[PBEsol ΔSCF on r2SCAN+rVV10 geometries] monoclinic HfO2(-111) hydroxylated to 2.3 bridged and 2.3 terminal OH groups/nm², Cl atom (in Cl5Si2; bonded to Si, and to Hf of the surface; one of 2 alike) of the adsorbed product of the step O-H* + Si2Cl6 → O-Si(SiCl3)Cl2* + HCl (SiCl3 = trichlorosilyl), coverage = 0.76/nm2 (remark: not checked against measurements; the product may have lower forms): Cl 2p3/2 XPS chemical shift referenced to the Cl atom bonded to Si in the free Si2Cl6 molecule = -2.40 eV
[r2SCAN with HSE06 band edges] 4H-SiC, Fe interstitial (remark: a lower state may be missing): most positive thermodynamically stable charge state = 2 e, q_min (lowest stable charge state) = -2 e
[DD-PBE0] N on O's site in amorphous In-Zn oxide (In:Zn = 1:1), at an O site originally bonded to Zn at 1.97 Å, Zn at 1.98 Å, Zn at 2.02 Å, In at 2.21 Å, Fermi level at the conduction band minimum, against ½N2 and ½O2 (remark: a learned potential made the glass; not checked against measurements, and a related check on crystals missed; a single hole may be bound too weakly; one site in one model): energy required to form the defect in charge state 0 = 4.81 eV
[RPBE ΔSCF on r2SCAN+rVV10 geometries] bare, unpassivated (001) surface of the C54 polymorph of TiSi2, N atom (bonded to 2 Si and 2 Ti of the surface) of adsorbed atomic N, coverage = 0.64/nm2 (remark: its lab check passed, but had no case like this; the thin slab distorts; the surface is metastable, as it has a lower form): Fermi-referenced N 1s XPS binding energy calibrated to a single measured peak = 396.75 eV
[r²SCAN] layered hexagonal AlN alloyed with Lu (8.33% of the cation sublattice), flat layers imposed, on a wurtzite-phase (0001) template at +2% epitaxial strain, single quasirandom Al44Lu4N48 supercell (remark: not checked against measurements): total energy difference with respect to the wurtzite-phase film = 267.5 meV per formula unit
[r²SCAN] reduced-density amorphous InGaZnO4 (ρ = 5.53 g cm⁻³), Ga atom (bonded to 4 O; 2.47 Å from the defect) at an O vacancy holding two H (charge +2; as one H on metal and a hydroxyl; the missing O was bonded to 2 In, 1 Ga and 1 Zn; nearest metals Ga at 1.7 Å, Zn at 2.0 Å, In at 2.6 Å, In at 2.9 Å and Ga at 3.1 Å) (remark: not checked against measurements; a learned potential made the glass; without the cell's charged background, about 0.2 eV higher per unit of positive charge; with the core hole its sign may differ): Ga 1s binding energy shift in the initial-state approximation, relative to the Ga mean in the pristine film = 0.08 eV, initial-state contribution to the Ga 1s binding energy shift, referenced to the same atom with no defect present = 0.44 eV
[transition-state theory on HSE06-D3(BJ)//r2SCAN+rVV10] amorphous Al2O3 with 7.2 OH per nm², reaction O-H* + Mo(NtBu)2(NMe2)2 → O-Mo(NtBu)2(NMe2)* + HNMe2 (Mo(NtBu)2(NMe2)2 = bis(tert-butylimido)bis(dimethylamido)molybdenum) at a full inhibitor layer of aniline (bound by aniline + OH* → C6H6N* + H2O; 4.5 per nm²), less one molecule per cell,, 1.11 nm² cell, gas at 10 Pa (remark: not checked against measurements; crowded by its periodic images; from a constrained structure, not a true saddle; one patch of a glass that a learned potential made; the final products' energy is unknown; the slab has a lower form; with estimated vibrations): log10 of net reaction events per site per second at 150 °C, disregarding competing reactions = -74.1, log10 of net reaction events per site per second at 250 °C, disregarding competing reactions = -61.0, log10 of net reaction events per site per second at 350 °C, disregarding competing reactions = -52.1
[r²SCAN] a-In–Ga–Zn–O with cation ratio In:Ga:Zn = 3:1:1, O atom (bonded to 1 In and 2 Ga at 1.83 to 2.14 Å), no defects, quench #2 (remark: such values missed their lab check; a learned potential made the glass): ¹⁷O QCC (C_Q) = 4.66 MHz, quadrupolar asymmetry parameter η_Q = 0.53
[RPBE//rev-vdW-DF2] the reaction CF3C(O)2CHC(O)O* → CF3C(O)O* + CHC(O)O* on Cu(111) (remark: not checked against measurements): reaction energy relative to isolated adsorbed species, without coadsorbate interactions = -1.03 eV
[GGA-PBEsol] polar orthorhombic (Pca21) HfO2 with Sr on 3.12% of the cation sites and compensating vacancies on 1.56% of the O sites, (111) film at -3% biaxial strain, one quasi-random Hf31SrO63 cell (remark: not checked against measurements): a = 5.173 Å, lattice constant b = 4.971 Å, lattice constant c = 5.017 Å
[PBE0-D3(BJ)//ωB97X-D3(BJ)] gas-phase reaction e + IrCl(OH) → Ir(OH) + Cl⁺ + 2e (remark: not checked against measurements): reaction threshold energy from thermochemistry at 0 K = 17.05 eV
[rev-vdW-DF2] single H-for-Si substitution 0.6 Å under the mixed Co–Si termination of CoSi(100), H sits at the side of the vacancy, whose formation is included (remark: this method missed its lab check on pure metals; the clean slab may be magnetic): substitution energy (H taken from gaseous ½ H2, Si returned to solid Si) = 1.94 eV
[PBE0-D3(BJ) on r2SCAN+rVV10 geometries] borophosphosilicate glass with three B and two P to 14 Si (modelled as Si28B6P4O75), one CO molecule, at one cell's lowest site, centred 3.15 Å from the nearest atom of the undisturbed glass, closest contact C to B 2.90 Å (remark: not checked against measurements; the glass is a bond-switching model): solution energy (relative to the free gas, negative if bound) = -0.32 eV
[GGA-PBEsol] single Cr adatom on H-terminated Si(111) (one H per surface Si atom) (remark: the same calculation in r2SCAN+rVV10 missed its lab check on barriers): adatom migration barrier for hopping in the most favourable direction = 0.299 eV
[r²SCAN] amorphous gallium zinc oxide (1:2 Ga:Zn) with one O replaced by N, fourfold O site in the pristine host with Ga at 1.87 Å and Zn at 1.99, 2.20 and 2.21 Å, E_F = E_C, ½N2 and ½O2 as references (remark: a learned potential made the glass; not checked against measurements, and a related check on crystals missed; one site in one model; the holes would rather be in the valence band): energy required to form the defect in charge state +1 = 5.84 eV
[DFT-LDA] wurtzite-structure GaN with 25% of its cation sites occupied by Sc, (0001) film, -3% epitaxial strain, one Ga36Sc12N48 SQS supercell (remark: not checked against measurements): piezoelectrically stiffened longitudinal sound velocity along the c axis = 7.84 km s⁻¹
[r²SCAN] interstitial Mo in a-C:H (36 at.% H), q = +1, average of the lowest-energy sites of the cells (remark: the glass is a bond-switching model): Mo Bader charge = 1.31 e, total spin moment of the cell = 1 μ_B
[r2SCAN-D4//ωB97X-D3(BJ)] gas-phase ion-pair formation e⁻ + InMe2I → InMeI⁺ + CH3⁻ + e⁻ (remark: not checked against measurements): reaction threshold energy from thermochemistry at 0 K = 9.22 eV
[r2SCAN+rVV10] Al_Hf–V_O pair at the 180° domain wall lying in the (010) plane of the polar o-phase (Pca2₁) of HfO2, same sign of tetragonal distortion in both domains, no polar-layer offset, defect of charge +1 at fractional coordinates (0, 0, 0) and (-0.25, -0.25, -0.25) of the paraelectric parent, 3-coordinated oxygen site, wall area 53 Å² per defect (remark: not checked against measurements; the defect partly reverses its neighbours; uncorrected for its images' field, which can attract the wall): magnitude of ΔE between the domains on either side of the wall = 0.697 eV
[transition-state theory on r2SCAN+rVV10] pristine TiN(100), reaction Ru(EtCp)(dmpd) → Ru(EtCp)* + dmpd* (Ru(EtCp)(dmpd) = (2,4-dimethylpentadienyl)(ethylcyclopentadienyl)ruthenium) at a full inhibitor layer of acetylacetone (enol) (bound by Hacac → C5H7O2* + ½ H2; 3.4 per nm²), lateral cell area 1.78 nm², under 10 Pa of gas (remark: not checked against measurements; a surface atom is drawn up, over an unknown barrier; from a constrained structure, not a true saddle; its electronic state is in doubt; the final products' energy is unknown; with estimated vibrations): log10 of net reaction events per site per second at 150 °C, disregarding competing reactions = -80.2, log10 of net reaction events per site per second at 250 °C, disregarding competing reactions = -65.2, log10 of net reaction events per site per second at 350 °C, disregarding competing reactions = -54.9
[transition-state theory on optB88-vdW//r2SCAN+rVV10] bare Co(0001), reaction C2H3O2* → C2H3O* + O* at a full inhibitor layer of acetic acid (bound by AcOH → C2H3O2* + ½ H2; 6.8 per nm²), 1.47 nm² cell (remark: r2SCAN+rVV10 missed its lab check on layers' densities and losses; other bonds change too; the products may lie far above their lowest places): log10 of the backward rate constant (s⁻¹) at 250 °C = 12.9
[CCSD(T)//PBE0-D3(BJ)] gas-phase reaction Ni(acac)2 + H2 → NiH(acac) + Hacac, acac: acetylacetonato (remark: not checked against measurements; the saddle lies below the separated products; a ground state's spin is unsure; the products need a change of spin; oxidative addition wasn't searched): ΔH^‡ at 298 K for one step, referenced to isolated reactants = 125.4 kJ/mol
[r2SCAN+rVV10//rev-vdW-DF2] scission of CH3OH* into CH3O* and H* on Si-terminated MnP-type RhSi(011) (cell axes ordered b < a < c) (remark: not checked against measurements): reaction energy relative to isolated adsorbed species, without coadsorbate interactions = -0.81 eV
[HSE06-D3(BJ)//r2SCAN+rVV10] methylated amorphous SiO2 (a model of SiOCH), with 2.8 Si-CH3 and 1.4 OH per nm², reaction O-H* + CoCp2 → O-Co(C5H5)* + CpH (CoCp2 = bis(cyclopentadienyl)cobalt), 1.45 nm² cell (remark: not checked against measurements; one patch of a glass that a learned potential made; the slab may have a lower form): reaction energy to the adsorbed products, relative to the separated reactants = -0.36 eV, annealed-surface reaction energy, separated reactants to separated products = 0.08 eV
[PBEsol + transition-state theory with r2SCAN vibrations] AuAl (P21/m), 0.2 at.% excess Al, cell with β = 92° (remark: the same calculation in r2SCAN missed its lab check on diffusion in compounds; a lower path may exist): Arrhenius activation energy at 300 °C of the net-transport (not tracer) diffusivity of whole formula units (across (001)) = 1.82 eV, log10 of the net-transport (not tracer) diffusivity of whole formula units in cm²/s at 100 °C (across (001)) = -27.0, log10 of the net-transport (not tracer) diffusivity of whole formula units in cm²/s at 300 °C (across (001)) = -19.0, log10 of the net-transport (not tracer) diffusivity of whole formula units in cm²/s at 400 °C (across (001)) = -16.4
[r²SCAN] added oxygen atom in amorphous W36Si14N50, in one cell, at the highest saddle of the easiest endless path, with nearby atoms Si 1.80, W 2.03, W 2.13 Å away (remark: a learned potential made the glass; no mode is imaginary here, as the unstable one also moves the host): lowest of the three normal-mode frequencies of oxygen in a rigid host = 201 cm-1, partial-Hessian vibrational frequency (only the O atom displaced, middle of three modes) = 231 cm-1, highest of the three O vibrational frequencies with host atoms fixed = 641 cm-1
[optB88-vdW//rev-vdW-DF2] CN* adlayer on Si-terminated ZrSi2(021) (cell axes c < a < b), A = 0.92 nm² (remark: not checked against measurements; the surface itself rearranges; may be far too high, as forms that rebuild the surface were set aside): average formation energy per adsorbate at a coverage of 15.3 nm⁻², relative to gas-phase CH4, NH3 and H2 = 2.20 eV
[r2SCAN-D4//PBE0-D3(BJ)] the gas-phase reaction SiH3(OCH2CF3) → SiH2 + CF3CH2OH (remark: not checked against measurements): reaction enthalpy at 298 K = 325.1 kJ/mol
[HSE06+rVV10 on r2SCAN+rVV10 geometries] single Bi atom on free-standing monolayer 1H-MoS2 with a V_MoS3 vacancy complex (one Mo and three neighbouring S, cut from the upper face) (remark: not checked against measurements; leaving the opening costs more): crossing barrier from the upper face to the lower face, with the landed adatom as initial state = 1.67 eV, E_a for penetration of the sheet from below, from the landing site = 1.59 eV
[r2SCAN+rVV10] wurtzite-structure AlN with 8.33% of its cation sites occupied by La, (0001) thin film, in-plane biaxial strain -2%, one Al44La4N48 quasirandom supercell, homogeneous ferroelectric switching along the path through the planar h-BN-like configuration (remark: not checked against measurements): switching barrier E_b = 549.4 meV per formula unit, ΔE between final and initial polarization states, E_final − E_initial, with dopants kept on their original sites = 0.6 meV per formula unit, half of the polarisation reversal 2P_s along the c-axis = 136.9 μC/cm²
[r2SCAN+rVV10] organosilicate glass (SiCOH) with 25% of its bridges as Si-CH2-Si (Si32C16O48H32 model), reaction Si-O + NH3 → Si-NH2 + H-O of one molecule with one Si-O bond, precursor state, intact molecule beside a representative 1.62 Å bond in a 144° Si–O–Si bridge, target Si bound to 4 O, departing O to 2 Si (remark: the glass is a bond-switching model): interatomic distance from the attacked Si center to the leaving-group O = 1.63 Å, separation between the Si under attack and the incoming molecule's N = 2.74 Å, interatomic distance between the reacting molecule's N and the migrating H = 1.02 Å, O(leaving)–H(transferred) distance = 2.78 Å
[RPBE on r2SCAN+rVV10 geometries] a shorted capacitor of polar (Pca21) Hf0.5Zr0.5O2 (001) between W(110) electrodes, 8 cation planes thick, ordered alloy, bcc W strained to fit the film, abrupt single-domain model, polarization counted from cubic fluorite, with 1/2 O added and 1/2 H added for each outermost cation at its top interface, polarized toward the top interface (remark: the same calculation in HSE06 missed its lab check): Φ_n (P pointing away from the interface) = 1.37 eV, Schottky barrier for electrons Φ_Bn (P toward the contact) = 1.45 eV, hole injection barrier at the electrode from which the polarization points away = 2.79 eV, Φ_p (P pointing toward the interface) = 2.70 eV